Simulation summary

Task: estimate the PBE result for monoclinic Mo$_4$W$_2$CoIr (Pm, monoclinic).
Answer: mean distance from Mo to its 14 nearest neighbours 2.880 Å and mean distance from W to its 14 nearest neighbours 2.878 Å